{"compound": "Ir deposition on an Ir(111) substrate by thermal ALD with sequential exposures to Ir(CH2CHCH2)3 and then HCHO", "system": "doses: 10 Pa for 2 s then 100 Pa for 10 s, with 5 s purges", "method": "a mean-field microkinetic model on rev-vdW-DF2 (worse than guessing on published processes)", "remark": "this model missed its lab check; the precursor already loosens a ligand as it lands; the model has no sink for the precursor's carbon, so any that stays limits growth; self-limited growth, with solid C favoured", "net growth per cycle (GPC) of Ir at 200 °C [atoms/nm²]": 0.45, "net growth per cycle (GPC) of Ir at 300 °C [atoms/nm²]": 1.3}
{"compound": "IrSi thermal ALD (IrCp(CO)2 → SiH3CH3) on IrSi(011) (Si-terminated, b < a < c)", "system": "doses: 10 Pa for 2 s then 100 Pa for 10 s, with 5 s purges", "method": "a mean-field microkinetic model on optB88-vdW//rev-vdW-DF2 (worse than guessing on published processes)", "remark": "this model missed its lab check; growth from the precursor alone may be false; the precursor already loosens a ligand as it lands; the model has no sink for the precursor's carbon, so any that stays limits growth; no growth of IrSi, with solid C favoured; that may be false, as this functional puts deposition too far uphill; not yet steady", "net growth per cycle (GPC) of Ir at 200 °C [atoms/nm²]": 0.010, "net growth per cycle (GPC) of Si at 200 °C [atoms/nm²]": 0.026}